crystal & symmetry & case & theory & remark & result \\
\hline
low-density amorphous InGaZnO$_4$ (5.24 g/cm³) & - & In atom (with a share of the trapped electrons; neighbours O at 2.16, 2.21, 2.29 and 2.62 Å; nearest metal Zn at 3.09 Å; 3.19 Å from the defect) at an O vacancy holding one H (charge -1; as H on metal; the missing O was bonded to 1 In, 1 Ga and 1 Zn; nearest metals Ga at 1.7 Å, Zn at 1.9 Å, Zn at 2.9 Å, In at 3.2 Å and In at 3.6 Å) & LAK ΔSCF on r2SCAN geometries & not checked against measurements; a learned potential made the glass; it may ionize in a larger cell; metals trap two of the electrons, and in HSE06 such forms are almost never as stable as charge +1; without the cell's charged background, about 0.2 eV higher per unit of positive charge & ΔBE(In 3d) relative to the In mean in the defect-free film -1.23 eV \\
bixbyite In2O3 & Ia-3 & Ag on In's site, charge +2, on the In site with 6 O at 2.18 Å, atom: In with 6 O at 2.12 to 2.29 Å, 3.4 Å from the defect & r2SCAN ΔSCF & such values missed their lab check, which had only other elements & indium 3d core-electron binding energy minus its value at the same site in the defect-free lattice 0.67 eV; In 3d XPS chemical shift vs. the mean of all indium sites in the defect-free crystal 0.68 eV; In 3d initial-state CLS vs. the equivalent site in defect-free bulk 0.75 eV; ΔE$_B$(In 3d) due to final-state effects (vs. the same site in the pristine host) -0.08 eV \\
amorphous mixed oxide of indium, gallium and zinc in the atomic proportions 10:1:1 & - & In atom (neighbours O at 2.08, 2.09, 2.09, 2.16 and 2.23 Å; nearest metal In at 3.14 Å), quenched, defect-free, sample ID 4 & HSE06 ΔSCF on r2SCAN geometries & not checked against measurements; a learned potential made the glass & ΔBE(In 3d) relative to the In mean in the defect-free film -0.08 eV \\